First-principles data

compound & space group & case & theory & VBM depth below vacuum [eV] \\
\hline
CdSc2O4 & Cmcm & (130) surface & r²SCAN & 5.4 \\
AlCrP2O2N4 & Pmc21 & (010) surface & r²SCAN & 7.5 \\